Relaxed structures from a DFT study of interstitial Si near the interface of SiO2 on Si3N4

They can include metastable forms and reference structures, such as a clean host or a free molecule. Learned potentials proposed many of the starting structures, and made any amorphous part.

A periodic cell (H11N81O75Si98, charge -2), relaxed in r2SCAN:
265
Lattice="11.3 0 0 0 11.3 0 0.0291 0.0511 25.4063" pbc="T T T"
O 6.339 10.132 0.142
Si 6.922 8.616 0.241
N 1.838 6.443 0.339
Si 3.248 9.725 0.321
O 10.556 10.57 0.308
O 9.073 5.824 0.444
N 10.752 7.847 0.425
Si 9.674 2.237 0.682
O 5.029 5.919 0.814
N 4.229 8.354 0.809
O 11.125 2.936 0.938
N 1.714 9.248 0.889
Si 1.193 2.002 1.084
Si 6.163 4.801 1.098
N 3.815 11.141 1.1
N 8.346 3.084 1.286
Si 3.525 3.808 1.344
Si 5.547 10.902 1.286
Si 10.067 6.612 1.438
N 6.308 1.029 1.618
O 2.596 2.525 1.704
N 5.136 3.503 1.739
N 9.299 0.847 1.814
N 6.681 7.962 1.831
Si 10.658 11.107 1.874
N 11.266 5.505 2.019
Si 1.583 6.123 1.968
Si 7.819 1.584 2.072
N 0.704 0.87 2.231
N 2.767 4.952 2.34
N 7.148 5.278 2.446
Si 5.076 8.405 2.369
Si 1.344 9.185 2.581
Si 5.566 2.145 2.733
Si 8.082 3.887 2.795
N 11.015 9.755 2.849
N 5.248 10.043 2.803
N 9.198 7.108 2.916
H 10.304 9.038 2.949
Si 3.799 11.011 2.894
Si 7.441 6.924 2.965
N 1.522 7.537 3.072
N 7.126 2.537 3.407
Si 11.023 4.621 3.469
H 3.674 6.87 3.471
N 2.418 10.183 3.508
N 4.352 1.258 3.636
N 0.914 3.425 3.747
N 9.529 3.858 3.729
N 4.449 7.479 3.683
Si 0.734 1.693 3.843
Si 2.421 4.24 3.855
H 9.751 1.879 4.109
N 10.488 1.286 4.452
Si 9.698 6.721 4.56
N 6.866 7.384 4.586
N 2.457 5.672 4.723
N 11.203 6 4.651
Si 1.384 6.924 4.725
N 1.997 1.146 4.894
N 3.477 3.529 4.989
Si 3.562 1.866 5.105
N 8.477 5.556 5.133
Si 1.925 10.72 5.097
H 7.449 2.45 5.2
Si 5.28 7.217 5.165
Si 9.064 4.014 5.451
N 0.358 10.42 5.658
Si 10.31 0.319 5.794
N 8.107 2.698 5.946
Si 7.822 6.853 5.937
N 9.303 7.783 5.857
Si 3.344 4.997 5.963
N 4.903 5.676 6.019
N 1.885 7.715 6.196
N 3.116 10.146 6.209
H 10.927 4.947 6.347
H 5.604 10.706 6.263
N 8.95 10.682 6.269
N 10.238 4.254 6.617
N 5.1 8.289 6.55
N 4.229 1.538 6.659
Si 3.387 8.536 6.795
Si 9.332 9.092 6.903
Si 4.361 11.126 6.906
N 10.77 0.855 7.321
N 2.296 5.18 7.35
Si 5.83 5.277 7.437
N 7.034 6.566 7.406
Si 0.397 10.651 7.372
Si 7.51 2.482 7.541
N 6.111 3.556 7.612
Si 1.844 6.804 7.729
N 7.73 9.165 7.748
Si 8.028 10.903 7.759
N 6.837 0.863 7.875
Si 6.356 8.151 7.87
N 10.795 9.296 7.929
N 1.669 0.209 8.131
Si 4.717 2.568 8.061
N 0.636 3.141 8.24
Si 10.298 3.763 8.217
N 3.191 7.688 8.308
Si 0.559 1.481 8.457
N 8.961 2.704 8.491
Si 1.988 4.063 8.612
N 4.293 10.809 8.608
N 4.935 5.552 8.847
N 3.324 3.127 8.854
N 0.588 6.974 8.906
Si 5.691 0.374 9.192
N 8.907 11.172 9.205
Si 0.276 8.634 9.293
Si 4.311 7.019 9.444
Si 2.666 10.966 9.407
N 10.228 4.866 9.523
N 5.624 8.154 9.465
Si 9.423 1.481 9.629
N 5.172 1.885 9.648
H 5.262 4.966 9.607
N 1.723 9.555 9.849
N 11.1 1.326 10.005
H 9.388 4.809 10.079
N 1.705 4.856 10.118
Si 0.237 5.758 10.153
N 6.462 10.652 10.271
Si 3.635 2.283 10.382
N 2.615 0.935 10.577
Si 8.034 11.198 10.674
Si 5.823 9.168 10.844
H 8.774 7.119 10.924
N 10.887 8.747 10.855
N 8.361 1.606 10.953
N 3.849 6.511 11.024
Si 2.904 5.034 11.321
Si 0.662 1.131 11.509
Si 1.141 9.325 11.454
N 3.668 3.502 11.668
Si 9.935 7.594 11.694
N 11.114 6.286 11.76
O 6.985 8.768 11.931
N 4.413 9.203 11.901
N 0.889 10.796 12.239
Si 3.707 7.667 12.305
N 1.985 8.052 12.347
N 8.612 10.81 12.254
Si 8.921 1.242 12.52
N 10.551 1.691 12.662
O 2.167 5.449 12.72
Si 1.091 6.657 12.86
O 5.556 4.748 12.971
Si 7.339 9.991 12.994
N 5.982 11.105 13.015
Si 4.428 3.582 13.259
N 9.542 8.181 13.251
Si 4.52 10.276 13.325
H 10.097 9.009 13.455
O 3.203 11.196 13.543
O 7.841 1.728 13.656
O 5.214 2.255 13.686
N 4.564 7.068 13.763
Si 1.613 10.894 13.765
O 7.377 6.761 13.896
Si 6.351 1.17 13.984
Si 5.924 5.983 13.954
Si 11.251 2.006 14.144
O 0.977 3.258 14.217
O 0.713 6.928 14.422
Si 8.346 7.971 14.463
O 1.405 9.506 14.53
O 0.83 0.709 14.613
O 3.446 3.903 14.557
N 7.501 9.462 14.611
N 4.782 9.561 14.901
O 10.094 2.256 15.234
Si 4.387 7.95 15.255
Si 1.36 8.122 15.334
Si 2.096 3.463 15.376
O 6.112 5.185 15.373
O 6.289 0.524 15.479
Si 6.248 10.176 15.65
O 2.868 7.71 15.757
O 9.074 7.81 15.889
O 2.373 2.071 16.178
O 5.452 7.374 16.358
O 1.383 4.459 16.49
O 0.522 8.471 16.66
Si 10.052 2.101 16.832
Si 6.252 6.009 16.761
O 10.493 5.946 16.904
O 1.79 10.826 17.093
O 8.663 1.398 17.184
Si 9.241 6.908 17.211
O 6.303 9.87 17.213
Si 1.61 1.126 17.278
O 11.315 1.254 17.331
O 7.769 6.211 17.314
O 10.276 3.54 17.519
Si 0.077 4.721 17.455
Si 1.088 9.526 17.806
O 5.522 5.152 17.885
O 4.563 2.869 18.395
O 4.343 9.093 18.443
Si 7.773 1.506 18.536
O 7.18 3.034 18.504
O 9.595 7.649 18.617
O 11.001 9.876 18.623
Si 5.515 10.389 18.62
O 4.271 0.185 18.674
O 6.658 0.426 18.739
O 2.206 1.656 18.69
Si 5.808 3.83 18.759
Si 2.887 8.493 18.751
O 0.548 5.01 18.972
Si 3.78 1.633 19.088
Si 9.956 8.976 19.48
O 8.892 1.359 19.715
O 8.542 9.656 19.831
O 5.968 9.796 20.121
O 5.901 4.392 20.276
O 4.024 6.266 20.549
Si 0.82 4.92 20.557
O 3.921 1.97 20.669
Si 2.759 7.279 20.662
O 1.973 3.806 20.796
O 10.666 8.79 20.95
Si 7.344 9.839 20.921
O 1.419 6.371 21.015
Si 8.953 0.932 21.258
Si 5.069 5.313 21.299
O 10.743 4.493 21.368
O 10.292 0.07 21.608
Si 3.214 3.097 21.561
O 7.694 11.265 21.67
O 3.073 8.297 21.926
O 8.998 2.376 22.017
O 7.331 8.624 22.031
Si 10.906 9.95 22.078
O 4.216 4.229 22.165
O 6.059 6.232 22.162
O 1.204 10.193 22.301
Si 10.076 3.491 22.487
O 2.639 2.297 22.819
Si 6.944 7.336 22.931
Si 2.256 9.17 22.983
O 11.289 2.605 23.068
O 8.282 6.543 23.415
O 10.211 9.439 23.459
Si 1.433 2.853 23.696
O 9.354 4.264 23.729
O 1.511 4.539 23.757
O 1.303 8.145 23.814
O 3.732 6.488 24.012
O 3.241 9.856 24.09
N 6.168 7.754 24.409
Si 8.412 5.335 24.492
Si 2.586 5.454 24.582
H 9.576 1.789 24.725
O 1.549 1.82 24.944
O 6.967 4.776 25.04
Si 10.015 9.253 25.049
Si 4.749 7.147 25.132
O 3.409 4.199 25.201
O 8.49 8.897 25.334
Si 1.114 7.969 25.394

A periodic cell (H11N81O75Si98, charge +2), relaxed in r2SCAN:
265
Lattice="11.3 0 0 0 11.3 0 0.0291 0.0511 25.4063" pbc="T T T"
O 6.309 10.111 0.133
Si 6.899 8.602 0.24
N 1.813 6.407 0.314
Si 3.235 9.7 0.316
O 10.54 10.549 0.277
N 10.734 7.825 0.407
O 9.051 5.817 0.454
Si 9.659 2.221 0.659
O 5.008 5.887 0.792
N 4.204 8.324 0.802
O 11.115 2.916 0.909
N 1.695 9.223 0.864
Si 1.183 1.985 1.075
Si 6.151 4.776 1.08
N 3.792 11.116 1.096
N 8.327 3.064 1.264
Si 3.514 3.785 1.346
Si 5.525 10.883 1.281
Si 10.055 6.598 1.439
N 6.285 1.007 1.613
O 2.577 2.51 1.716
N 5.126 3.482 1.733
N 9.286 0.831 1.791
N 6.661 7.942 1.829
Si 10.642 11.088 1.846
Si 7.8 1.558 2.048
N 11.249 5.493 2.018
Si 1.571 6.101 1.955
N 0.685 0.853 2.221
N 2.758 4.939 2.339
N 7.13 5.256 2.438
Si 5.051 8.381 2.364
Si 1.323 9.166 2.564
Si 5.552 2.123 2.731
Si 8.061 3.86 2.767
N 10.996 9.739 2.829
N 5.222 10.019 2.799
Si 7.423 6.898 2.946
N 9.177 7.085 2.93
H 10.282 9.024 2.927
Si 3.777 10.992 2.894
N 1.509 7.519 3.058
N 7.119 2.511 3.397
Si 11.002 4.616 3.466
H 3.671 6.825 3.453
N 2.395 10.16 3.508
N 4.334 1.238 3.644
N 0.888 3.417 3.749
N 9.496 3.864 3.725
N 4.433 7.446 3.679
Si 0.711 1.683 3.824
Si 2.4 4.224 3.85
H 9.702 1.792 4.003
N 10.458 1.287 4.433
Si 9.688 6.73 4.571
N 6.852 7.306 4.599
N 2.434 5.657 4.727
N 11.184 5.996 4.662
Si 1.369 6.914 4.711
N 1.964 1.132 4.895
N 3.447 3.511 5.001
Si 3.534 1.846 5.104
Si 1.891 10.706 5.084
H 7.403 2.425 5.187
N 8.5 5.545 5.216
Si 5.25 7.168 5.16
Si 9.034 3.958 5.426
N 0.32 10.407 5.654
Si 10.267 0.306 5.754
N 8.043 2.686 5.949
N 9.271 7.792 5.87
Si 3.308 4.975 5.965
N 4.867 5.658 6.044
Si 7.807 6.846 5.974
N 1.862 7.707 6.195
N 3.074 10.147 6.235
H 10.921 4.903 6.296
N 8.902 10.692 6.267
H 5.549 10.649 6.445
N 10.222 4.229 6.6
N 5.068 8.254 6.55
N 4.179 1.53 6.687
Si 3.351 8.53 6.784
Si 9.292 9.106 6.906
Si 4.277 11.132 6.98
N 10.731 0.874 7.274
N 2.265 5.186 7.365
N 7.002 6.56 7.436
Si 0.36 10.66 7.355
Si 7.444 2.494 7.543
Si 5.786 5.277 7.467
N 6.05 3.553 7.653
Si 1.816 6.814 7.73
Si 7.966 10.913 7.745
N 7.691 9.174 7.756
N 6.781 0.88 7.923
Si 6.331 8.146 7.882
N 10.753 9.321 7.945
N 1.624 0.237 8.132
Si 4.659 2.558 8.085
Si 10.226 3.817 8.234
N 0.561 3.188 8.265
N 3.163 7.705 8.321
Si 0.512 1.513 8.38
N 8.905 2.743 8.488
Si 1.947 4.091 8.628
N 4.202 10.857 8.709
N 3.247 3.107 8.869
N 4.888 5.558 8.878
N 0.571 6.987 8.929
Si 5.645 0.391 9.249
N 8.869 11.195 9.183
Si 0.225 8.642 9.296
Si 2.579 11.002 9.432
N 10.185 4.907 9.545
Si 4.285 7.038 9.463
N 5.601 8.171 9.482
Si 9.376 1.502 9.581
H 5.253 4.998 9.642
N 5.08 1.883 9.712
N 11.065 1.315 9.939
N 1.677 9.582 9.862
H 9.322 4.912 10.071
N 1.677 4.857 10.154
Si 0.215 5.776 10.181
N 6.453 10.67 10.306
Si 3.553 2.332 10.415
N 2.387 1.04 10.658
Si 8.038 11.208 10.674
N 10.867 8.738 10.879
Si 5.84 9.169 10.863
N 8.401 1.618 10.966
H 8.751 7.105 10.984
N 3.838 6.535 11.058
Si 0.624 0.923 11.349
Si 2.892 5.062 11.346
Si 1.133 9.269 11.461
N 3.661 3.529 11.698
Si 9.919 7.586 11.733
N 11.108 6.29 11.806
O 7.016 8.785 11.949
N 4.441 9.211 11.943
N 8.684 10.807 12.237
Si 3.709 7.686 12.341
N 0.924 10.748 12.257
N 1.982 8.047 12.364
Si 9.041 1.229 12.483
N 10.749 1.662 12.558
O 2.166 5.452 12.757
Si 1.095 6.656 12.893
O 5.592 4.823 12.961
Si 7.405 10.005 13
N 6.053 11.125 13.046
Si 4.51 3.617 13.241
N 9.558 8.186 13.297
Si 4.582 10.303 13.333
H 10.109 9.021 13.482
O 3.27 11.248 13.502
O 5.359 2.319 13.647
O 7.995 1.699 13.662
N 4.529 7.098 13.842
Si 1.706 10.876 13.759
Si 6.465 1.21 13.974
Si 5.918 6.024 13.99
O 7.361 6.811 13.961
Si 0.073 1.991 14.086
O 1.115 3.219 14.133
O 0.81 6.944 14.483
Si 8.361 7.998 14.507
O 0.914 0.69 14.598
O 3.549 3.936 14.551
O 1.599 9.503 14.562
N 7.539 9.506 14.64
N 4.805 9.604 14.939
O 10.18 2.257 15.123
Si 2.191 3.491 15.325
Si 4.415 7.99 15.323
O 6.077 5.231 15.415
Si 1.437 8.141 15.381
O 6.363 0.583 15.49
Si 6.277 10.24 15.63
O 9.081 7.855 15.938
O 2.92 7.778 15.989
O 2.482 2.101 16.135
O 1.428 4.476 16.418
O 5.475 7.431 16.459
O 0.517 8.54 16.645
Si 10.134 2.191 16.724
Si 6.279 6.032 16.802
O 10.596 6.049 16.918
O 1.744 10.878 17.081
Si 1.688 1.202 17.228
O 8.771 1.479 17.154
Si 9.275 6.921 17.227
O 6.245 9.955 17.244
O 0.109 1.416 17.298
O 7.812 6.197 17.322
O 10.266 3.65 17.366
Si 0.133 4.765 17.395
Si 0.821 9.717 17.707
O 5.537 5.198 17.952
O 4.765 2.773 18.384
Si 8.003 1.748 18.54
O 7.369 3.237 18.474
O 10.764 10.039 18.501
O 4.364 0.093 18.61
O 2.335 1.635 18.641
O 9.618 7.667 18.63
Si 5.861 10.758 18.6
O 6.808 0.722 18.753
Si 5.908 3.856 18.772
Si 3.278 8.363 18.84
O 1.843 9.03 18.814
O 0.625 4.936 18.928
Si 3.889 1.593 19.062
Si 9.896 9.025 19.457
O 9.032 1.449 19.74
O 8.462 9.642 19.806
O 5.958 9.857 19.964
O 5.957 4.31 20.318
Si 0.831 4.783 20.522
O 3.983 1.877 20.646
O 2.057 3.751 20.747
O 4.045 6.11 20.663
Si 2.788 7.055 20.868
O 10.687 8.874 20.872
Si 7.294 9.83 20.915
O 1.395 6.273 21.013
Si 8.938 0.959 21.283
O 10.756 4.382 21.309
Si 5.141 5.158 21.403
O 10.245 0.076 21.647
Si 3.24 2.979 21.56
O 7.636 11.29 21.582
O 2.996 8.337 21.819
O 7.191 8.606 21.977
O 8.934 2.379 22.066
Si 10.884 9.963 22.087
O 4.272 4.063 22.213
O 6.083 6.154 22.206
O 1.185 10.21 22.3
Si 10.061 3.466 22.504
O 2.578 2.177 22.759
Si 6.925 7.316 22.954
Si 2.217 9.184 22.992
O 11.264 2.568 23.076
O 8.292 6.579 23.42
O 10.192 9.389 23.433
Si 1.425 2.799 23.68
O 9.371 4.307 23.704
O 1.544 4.487 23.687
O 1.301 8.111 23.781
O 3.708 6.458 23.977
O 3.247 9.819 24.067
N 6.136 7.743 24.404
Si 8.41 5.348 24.489
Si 2.57 5.41 24.572
H 9.548 1.78 24.701
O 1.565 1.795 24.94
O 6.962 4.778 25.017
Si 9.991 9.229 25.037
Si 4.72 7.119 25.124
O 3.388 4.164 25.199
O 8.463 8.879 25.309
Si 1.095 7.938 25.376

A periodic cell (H11N81O75Si98, charge -3, net moment 1 μB), relaxed in r2SCAN:
265
Lattice="11.3 0 0 0 11.3 0 0.0291 0.0511 25.4063" pbc="T T T"
O 6.345 10.097 0.129
Si 6.931 8.583 0.234
N 1.835 6.414 0.335
Si 3.259 9.686 0.326
O 10.573 10.541 0.305
O 9.078 5.813 0.44
N 10.757 7.82 0.42
Si 9.689 2.206 0.684
O 5.045 5.881 0.798
N 4.24 8.313 0.794
O 11.142 2.906 0.919
N 1.728 9.208 0.901
Si 1.21 1.974 1.078
Si 6.179 4.765 1.101
N 3.829 11.099 1.097
N 8.366 3.057 1.291
Si 5.562 10.867 1.283
Si 3.534 3.792 1.359
Si 10.075 6.589 1.446
N 6.327 0.995 1.605
O 2.608 2.502 1.695
N 5.149 3.469 1.728
N 9.313 0.813 1.806
N 6.696 7.918 1.813
Si 10.679 11.078 1.877
N 11.268 5.479 2.019
Si 1.587 6.097 1.972
Si 7.833 1.553 2.072
N 0.72 0.842 2.221
N 2.777 4.946 2.342
N 7.163 5.25 2.446
Si 5.09 8.355 2.358
Si 1.363 9.133 2.602
Si 5.574 2.106 2.728
Si 8.094 3.858 2.803
N 11.034 9.72 2.847
N 5.267 9.991 2.788
N 9.211 7.097 2.914
Si 3.817 10.955 2.894
Si 7.455 6.9 2.973
H 10.315 9.015 2.969
N 1.552 7.485 3.09
N 7.136 2.502 3.402
Si 11.037 4.605 3.486
H 3.715 6.786 3.452
N 2.432 10.143 3.515
N 4.382 1.181 3.612
N 0.933 3.412 3.741
N 9.535 3.847 3.743
N 4.458 7.435 3.663
Si 0.749 1.684 3.834
Si 2.458 4.229 3.867
H 9.782 1.924 4.129
N 10.496 1.279 4.431
Si 9.721 6.721 4.565
N 6.872 7.399 4.572
N 11.219 5.982 4.652
N 3.593 3.473 4.835
N 2.497 5.588 4.823
Si 1.441 6.851 4.76
N 2.012 1.126 4.863
Si 3.587 1.832 5.053
N 8.48 5.571 5.117
Si 1.926 10.708 5.098
H 7.467 2.429 5.216
Si 5.281 7.194 5.159
Si 9.055 4.027 5.463
N 0.354 10.435 5.658
Si 10.307 0.335 5.79
Si 7.826 6.869 5.928
N 9.315 7.796 5.851
N 8.124 2.694 5.954
N 4.947 5.672 5.987
Si 3.445 4.81 6.072
N 1.88 7.724 6.192
N 3.109 10.15 6.221
H 5.588 10.7 6.289
N 8.949 10.697 6.268
H 10.907 4.978 6.378
N 5.094 8.286 6.537
N 4.213 1.546 6.626
N 10.204 4.299 6.643
Si 3.384 8.533 6.79
Si 9.332 9.109 6.9
Si 4.345 11.15 6.915
N 10.764 0.877 7.315
N 2.24 5.206 7.386
Si 5.841 5.285 7.416
N 7.047 6.592 7.402
Si 0.396 10.677 7.37
Si 7.504 2.497 7.555
N 6.163 3.591 7.628
Si 1.829 6.816 7.732
N 7.729 9.183 7.745
Si 8.023 10.922 7.761
N 6.841 0.878 7.864
Si 4.603 2.75 7.94
Si 6.353 8.165 7.855
N 10.791 9.325 7.933
N 1.659 0.241 8.136
Si 10.263 3.796 8.24
N 0.584 3.173 8.263
N 3.178 7.709 8.311
Si 0.545 1.512 8.457
N 8.959 2.712 8.509
Si 1.928 4.104 8.638
N 4.277 10.85 8.617
N 4.952 5.578 8.84
N 3.226 3.132 8.895
N 0.574 7.011 8.924
Si 5.668 0.464 9.166
N 8.898 11.189 9.216
Si 0.27 8.667 9.297
Si 4.306 7.034 9.431
Si 2.663 10.996 9.406
N 10.186 4.918 9.535
N 5.612 8.186 9.454
Si 9.428 1.494 9.641
N 5.139 1.974 9.585
H 5.287 4.992 9.597
N 1.718 9.584 9.854
N 11.105 1.335 10.015
H 9.36 4.834 10.108
N 1.651 4.878 10.161
Si 0.204 5.798 10.162
N 6.421 10.721 10.27
Si 3.623 2.303 10.365
N 2.601 0.943 10.6
Si 8.003 11.235 10.67
Si 5.797 9.221 10.817
H 8.761 7.171 10.926
N 10.881 8.787 10.863
N 8.355 1.634 10.96
N 3.832 6.529 11.017
Si 2.878 5.051 11.326
Si 0.714 1.151 11.494
Si 1.138 9.355 11.455
N 3.645 3.52 11.68
Si 9.925 7.638 11.694
N 11.088 6.324 11.776
O 6.956 8.806 11.912
N 4.394 9.23 11.899
N 0.893 10.821 12.25
Si 3.694 7.687 12.291
N 8.588 10.833 12.25
N 1.974 8.079 12.36
Si 8.916 1.259 12.521
N 10.537 1.703 12.668
O 2.158 5.482 12.736
Si 1.076 6.683 12.861
O 5.554 4.764 12.967
Si 7.317 10.015 12.983
N 5.962 11.128 13.027
Si 4.416 3.602 13.251
N 9.533 8.225 13.254
Si 4.502 10.296 13.324
H 10.055 9.079 13.435
O 3.19 11.216 13.575
O 7.834 1.74 13.666
O 5.208 2.283 13.702
N 4.563 7.087 13.756
Si 1.598 10.914 13.776
Si 5.922 6.003 13.939
O 7.375 6.784 13.886
Si 6.34 1.192 13.99
Si 11.236 2.022 14.138
O 0.972 3.27 14.217
O 0.695 6.945 14.428
Si 8.338 7.999 14.455
O 0.815 0.728 14.627
O 3.442 3.925 14.565
O 1.379 9.53 14.551
N 7.486 9.483 14.606
N 4.77 9.575 14.903
O 10.095 2.289 15.249
Si 4.38 7.962 15.244
Si 1.349 8.136 15.33
Si 2.091 3.475 15.37
O 6.121 5.206 15.361
O 6.277 0.543 15.488
Si 6.234 10.194 15.643
O 2.861 7.725 15.749
O 9.062 7.822 15.887
O 2.373 2.083 16.179
O 5.433 7.381 16.361
O 1.372 4.461 16.496
O 0.526 8.466 16.675
Si 10.054 2.106 16.839
Si 6.245 6.021 16.751
O 10.472 5.94 16.902
O 1.794 10.829 17.102
O 8.67 1.39 17.191
Si 9.231 6.917 17.204
O 6.298 9.876 17.208
Si 1.611 1.132 17.269
O 11.316 1.255 17.335
O 7.755 6.23 17.323
Si 0.067 4.724 17.459
O 10.274 3.536 17.551
Si 1.095 9.527 17.809
O 5.52 5.144 17.867
O 4.571 2.856 18.376
Si 7.774 1.499 18.537
O 7.186 3.03 18.497
O 4.353 9.08 18.455
O 9.601 7.656 18.608
O 11.016 9.881 18.636
Si 5.515 10.379 18.62
O 4.268 0.174 18.674
O 6.654 0.425 18.745
O 2.21 1.655 18.685
Si 5.81 3.824 18.742
Si 2.899 8.456 18.729
O 0.546 5.028 18.974
Si 3.785 1.626 19.077
Si 9.965 8.976 19.48
O 8.889 1.351 19.721
O 8.551 9.656 19.831
O 5.978 9.789 20.121
O 5.896 4.384 20.259
O 4.02 6.255 20.544
Si 0.822 4.912 20.557
O 3.931 1.969 20.656
Si 2.756 7.27 20.666
O 1.98 3.799 20.781
O 10.672 8.777 20.949
Si 7.353 9.826 20.923
O 1.42 6.359 21.026
Si 8.958 0.919 21.263
Si 5.07 5.303 21.289
O 10.749 4.473 21.366
O 10.297 0.054 21.604
Si 3.217 3.088 21.552
O 7.7 11.251 21.676
O 3.071 8.295 21.918
O 9.005 2.362 22.022
O 7.346 8.602 22.022
O 6.068 6.221 22.139
Si 10.91 9.935 22.082
O 4.223 4.216 22.156
O 1.208 10.179 22.301
Si 10.09 3.471 22.493
O 2.645 2.278 22.802
Si 6.956 7.313 22.925
Si 2.257 9.155 22.991
O 11.305 2.58 23.058
O 8.29 6.509 23.4
O 10.216 9.421 23.457
Si 1.446 2.829 23.696
O 9.376 4.247 23.732
O 1.524 4.513 23.746
O 1.305 8.128 23.815
O 3.735 6.457 24.004
O 3.244 9.835 24.092
N 6.177 7.724 24.396
Si 8.424 5.312 24.495
Si 2.589 5.427 24.589
H 9.58 1.767 24.724
O 1.567 1.791 24.935
O 6.983 4.742 25.035
Si 4.76 7.111 25.123
Si 10.024 9.228 25.051
O 3.407 4.174 25.209
O 8.495 8.872 25.311
Si 1.119 7.942 25.399
